Computed values

| Formula | Symmetry | System | Functional | Result |
|---|---|---|---|---|
| Ta3Nb3Cd3Ag | Amm2, no. 38 | - | r²SCAN | calculated density 11.22 g/cm³; ⟨d_NN⟩ 2.832 Å; lattice parameter a 4.779 Å; length of lattice vector b 4.777 Å; unit-cell parameter c 16.43 Å; Ta–neighbour distance averaged over the 8 closest atoms 2.827 Å |
| La2PtCuZn4 | Amm2, no. 38 | - | r²SCAN | calculated density 8.491 g/cm³; ⟨d_NN⟩ 2.674 Å; lattice parameter a 7.246 Å; length of lattice vector b 4.334 Å; unit-cell parameter c 9.939 Å; mean Pt-site bond distance (CN = 9) 2.779 Å |
| Be2Zn2Te3Se | C2, no. 5 | - | HSE | calculated density 5.290 g/cm³; ⟨d_NN⟩ 2.391 Å; lattice parameter a 12.75 Å; length of lattice vector b 5.798 Å; unit-cell parameter c 5.790 Å; lattice parameter β (conventional cell) 116.5 degrees |
| MgGeBi2 | I-42d | - | r²SCAN | calculated density 6.236 g/cm³; ⟨d_NN⟩ 2.783 Å; lattice parameter a 6.608 Å; unit-cell parameter c 12.56 Å; mean Bi-site bond distance (CN = 4) 2.816 Å |
| KYS2 | P-3m1, no. 164 | - | HSE | calculated density 3.040 g/cm³; ⟨d_NN⟩ 2.880 Å; lattice parameter a 4.002 Å; unit-cell parameter c 7.568 Å; mean Y-site bond distance (CN = 6) 2.759 Å |
| BaMg3SnN4 | Cm, no. 8 | - | r²SCAN | calculated density 4.843 g/cm³; ⟨d_NN⟩ 2.152 Å; lattice parameter a 12.19 Å; length of lattice vector b 3.524 Å; unit-cell parameter c 8.620 Å; lattice parameter β (conventional cell) 134.5 degrees |
| AuBS2 | P2_1, no. 4 | - | GGA-PBEsol | calculated density 6.481 g/cm³; ⟨d_NN⟩ 1.951 Å; lattice parameter a 4.299 Å; length of lattice vector b 4.700 Å; lattice parameter β (conventional cell) 92.30 degrees |
| Rb4CdP2 | R-3m, no. 166 | - | r²SCAN | calculated density 3.015 g/cm³; ⟨d_NN⟩ 3.007 Å; lattice parameter a 5.957 Å; unit-cell parameter c 27.76 Å; mean Cd-site bond distance (CN = 2) 2.401 Å |
| BaRuZnGe2 | I-4m2, no. 119 | - | r²SCAN | calculated density 6.785 g/cm³; ⟨d_NN⟩ 2.671 Å; lattice parameter a 4.117 Å; unit-cell parameter c 12.97 Å; mean Zn-site bond distance (CN = 4) 2.474 Å |
| LuYInGa | P4mm, no. 99 | - | r²SCAN | calculated density 7.873 g/cm³; ⟨d_NN⟩ 3.085 Å; lattice parameter a 3.467 Å; unit-cell parameter c 7.869 Å; mean Lu-site bond distance (CN = 14) 3.331 Å |
| CsCl-type RhIn | Pm-3m | +1.6% biaxial strain in the (110) plane | r²SCAN | calculated density 10.83 g/cm³; ⟨d_NN⟩ 2.758 Å; minimum first-shell distance around Rh 2.758 Å; longest Rh–neighbour distance in the first coordination sphere 2.819 Å; relative change in the (110) interplanar spacing -1.706 % |
| Ba2LuPO6 | Fm-3m, no. 225 | - | r²SCAN | calculated density 7.590 g/cm³; ⟨d_NN⟩ 2.017 Å; lattice parameter a 7.961 Å; mean P-site bond distance (CN = 6) 1.756 Å |